First-principles data

| Crystal | Space group | System | Functional | Directionally averaged tensile surface stress [N/m] |
|---|---|---|---|---|
| N2Sc3 | P-3m1 | (10-11) facet, Sc-terminated, with N beneath | DFT-r2SCAN | 1.7 |